## V$_{2}$Au (space group C2/m, monoclinic)
r2SCAN meta-GGA results
volume: 15 Å³/atom

## CrGeS$_{3}$ (space group P2$_{1}$/m, monoclinic)
r2SCAN+rVV10 results
formation energy: -0.7 eV/atom

## Ba$_{2}$RhO$_{4}$ (space group I4/mmm, tetragonal)
r2SCAN meta-GGA results
width of hyperbolic range: 0.79 eV
mean interband ε2 from 800 to 2500 nm: 0.60

## V$_{6}$PtGe (space group Pm$\bar{3}$, cubic)
r2SCAN meta-GGA results
remark: With all its spins parallel, the crystal lies 2.5 meV per spin above this order in r2SCAN, which is far less than in the model. So its spins don't follow the model, and none of these values can be relied on
mean spins with what they induce (V): 0.70 μB

## V$_{2}$Fe$_{2}$Co$_{2}$GeSi (space group P$\bar{4}$m2, tetragonal)
r2SCAN meta-GGA results
nearest neighbours (Co–Si): 2.43 Å
nearest neighbours (V–Co): 2.43 Å
nearest neighbours (V–Fe): 2.44 Å
nearest neighbours (Fe–Ge): 2.47 Å

## Fe$_{2}$Rh$_{2}$Pt$_{5}$ (space group Fmmm, orthorhombic)
r2SCAN+SOC results
magnetic anisotropy constant: 2.35 MJ/m³
magnetic anisotropy energy: 0.95 meV per magnetic atom
magnetic anisotropy field: 6.8 T
magnetic hardness parameter: 1.97
bound on the energy product: 152 kJ/m³
spin magnetisation: 0.87 T

## KSbCl$_{6}$ (space group C2/c, monoclinic)
r2SCAN+rVV10 results
distance to the next valence band: 0.00 eV

## VNi$_{4}$Zn$_{3}$ (space group P4/mmm, tetragonal)
r2SCAN meta-GGA results
nearest neighbours (Ni–Zn): 2.49 Å
nearest neighbours (V–Ni): 2.53 Å

## NaCaMnH$_{6}$ (space group F$\bar{4}$3m, cubic)
r2SCAN meta-GGA results
distance to the next valence band of its spin: 1.30 eV

## Ba$_{2}$Sr$_{3}$InAl$_{5}$ (space group P$\bar{6}$m2, hexagonal)
r2SCAN meta-GGA results
formation energy: -0.3 eV/atom

## Sc8C5 (space group C2/m)
r2SCAN meta-GGA results
remark: metallic, and in good metals electrons carry most of the heat
bulk over shear modulus: 2.09
longitudinal sound speed: 7.09 km/s
transverse sound speed: 3.83 km/s
mean sound speed: 4.28 km/s
Debye temperature: 503 K
minimum lattice thermal conductivity: 1.3 W/(m K)

## K$_{2}$SnCl$_{4}$ (space group Cmmm, orthorhombic)
HSE06 hybrid DFT results
calculated band gap: 3.7 eV

## GdYRu2Si4 (space group Pm)
r2SCAN meta-GGA results
electrons per atom (filled shells, Ru 4d): 7.6
band centre from the Fermi level (filled shells, Ru 4d): -2.92 eV
electrons per atom (filled shells, Si 3p): 2.8
band centre from the Fermi level (filled shells, Si 3p): -3.77 eV

## Tb3InN (space group Pm-3m)
r2SCAN meta-GGA results
mean Bader basin volume (Tb): 19.1 Å³
mean Bader basin volume (In): 40.4 Å³
mean Bader basin volume (N): 14.6 Å³

## CsRbAgBi (space group P2$_{1}$/m, monoclinic)
r2SCAN+rVV10 results
formation energy: -0.4 eV/atom

## C₁₂H₁₄AgN₇O₃ (space group C2/c)
r2SCAN+rVV10 results
mean Bader basin volume (Ag): 20.9 Å³
mean Bader basin volume (C): 8.4 Å³
mean Bader basin volume (O): 16.3 Å³
mean Bader basin volume (N): 11.9 Å³
mean Bader basin volume (H): 5.6 Å³

## SrPt$_{2}$Ga (space group R$\bar{3}$m, rhombohedral)
r2SCAN meta-GGA results
bulk modulus: 121 GPa

## Ti$_{2}$SiP$_{3}$ (space group P$\bar{4}$m2, tetragonal)
r2SCAN meta-GGA results
interband ε2 (3 eV): 21
interband ε2 (5 eV): 16

## Pd$_{5}$Ag (space group Cmmm, orthorhombic)
r2SCAN meta-GGA results
states at the Fermi level per eV per atom of its element (Pd 4d): 1.31
states at the Fermi level per eV per atom of its element (Ag 4d): 0.13

## Mg$_{2}$ZrRh$_{3}$ (space group P4/mmm, tetragonal)
r2SCAN meta-GGA results
unscreened plasma energy of free electrons: 4.47 eV
least unscreened plasma energy over polarisations: 4.18 eV
lowest plasmon: 8.74 eV
plasmonic quality −ε1/ε2 at 633 nm: 0.21
sunlight absorbed by an opaque piece: 41 %
daylight through a 10 nm film: 30 %

## CoGaF5 (space group C2/c)
r2SCAN+U shifted to the HSE06 gap results
onset of direct absorption at 1 per μm: 5.94 eV
calculated onset above band gap: 0.84 eV
onset of direct absorption at 10 per μm: 7.05 eV
direct absorption at 589 nm: 0.00 per μm
efficiency of an ideal solar cell 0.5 μm thick by direct absorption: 0.0 %

## Pb$_{4}$GeTeS$_{4}$ (space group R3m, rhombohedral)
r2SCAN+rVV10 results
nearest neighbours (Ge–S): 2.88 Å
nearest neighbours (Pb–S): 2.88 Å
nearest neighbours (Ge–Te): 2.90 Å

## MgAg$_{4}$ (space group C2/m, monoclinic)
r2SCAN meta-GGA results
elastic constant (C46): 12.7 GPa

## Na$_{3}$Ba$_{3}$AsP$_{2}$ (space group P$\bar{6}$2m, hexagonal)
r2SCAN+SOC results
valence spin splitting: 0.00 meV
conduction spin splitting: 0.00 meV